Simulation summary

r2SCAN+rVV10 gives chalcopyrite AISe an electron effective mass of 0.07 m_e.

r2SCAN gives CaI4Sn (space group Pmma) an electron effective mass of 0.24 m_e.

r2SCAN+rVV10 predicts that Cl6Ga2Pd (space group Fm-3m) has an electron effective mass of 0.57 m_e.

r2SCAN gives BaO2Sr (space group R-3m) an electron effective mass of 0.53 m_e.

r2SCAN predicts that NNaOTi (space group Pbcm) has an electron effective mass of 0.27 m_e.

r2SCAN predicts that bismuth thioiodide (space group C2/m) has an electron effective mass of 0.29 m_e.

r2SCAN+rVV10 gives CrInS3 (space group R3c) an electron effective mass of 1.20 m_e.

r2SCAN gives CdMgO2 (space group Pna21) an electron effective mass of 0.30 m_e.

r2SCAN predicts that Na3AgS2 (space group Ibam) has an electron effective mass of 0.42 m_e.

r2SCAN+rVV10 predicts that InCl (space group P4/nmm) has an electron effective mass of 0.39 m_e.

r2SCAN predicts that Ge3PbSe4 (space group Pm) has an electron effective mass of 0.25 m_e.

r2SCAN predicts that K2Pb2Ge2O7 (space group P-3) has an electron effective mass of 0.60 m_e.

r2SCAN+rVV10 gives Cl3Sc2Se3Y (space group P-1) an electron effective mass of 1.79 m_e.

r2SCAN gives Mg3GaN3 (space group R3m) an electron effective mass of 0.19 m_e.

r2SCAN+D4 gives Cl2NbS2 (space group C2/m) an electron effective mass of 2.04 m_e.

r2SCAN predicts that CrS (space group C2/c) has an electron effective mass of 0.44 m_e.

r2SCAN+rVV10 predicts that I3NaSn (space group Imm2) has an electron effective mass of 0.21 m_e.

r2SCAN+rVV10 gives IMg2P (space group R-3m) an electron effective mass of 0.48 m_e.

r2SCAN+rVV10 predicts that As2AuKMn2 (space group I4mm) has an electron effective mass of 0.42 m_e.

r2SCAN predicts that Nb3O10Pb2Tl (space group P3m1) has an electron effective mass of 0.84 m_e.

r2SCAN predicts that CaYAlO4 (space group I4mm) has an electron effective mass of 0.60 m_e.

r2SCAN predicts that As2CuLi3Mn (space group Pnma) has an electron effective mass of 0.85 m_e.

r2SCAN+rVV10 predicts that zirconium triselenide (space group P21/m) has an electron effective mass of 0.40 m_e.

r2SCAN+rVV10 predicts that α-gallium germanium telluride has an electron effective mass of 0.22 m_e.

r2SCAN gives Br4CaPb (space group Fdd2) an electron effective mass of 0.95 m_e.

r2SCAN+rVV10 predicts that GeO3Sn (space group R-3) has an electron effective mass of 0.96 m_e.

r2SCAN predicts that tetragonal double perovskite strontium zinc tungstate has an electron effective mass of 2.05 m_e.

r2SCAN gives YCuOSe (space group P4/nmm) an electron effective mass of 0.32 m_e.

r2SCAN predicts that Pb2HgBr6 (space group P-1) has an electron effective mass of 1.09 m_e.

r2SCAN+rVV10 gives FeIn2GaSe4 (space group P1) an electron effective mass of 2.73 m_e.

r2SCAN+rVV10 predicts that AgZnGaTe3 (space group C2221) has an electron effective mass of 0.10 m_e.

r2SCAN gives CaMg5P4 (space group P-3m1) an electron effective mass of 0.49 m_e.